{"formula": "CoCl2(10-14)", "case": "reaction Co(dmae)2* → Co vacancy + Co(dmae)2(g) (dmae = 2-dimethylaminoethoxide) at a top Co atom (originally bonded to 5 Cl), 1.49 nm² cell", "xc": "ωB97M-V//r²SCAN+rVV10", "remark": "not checked against measurements", "desorption energy of the etch product [eV]": 4.21}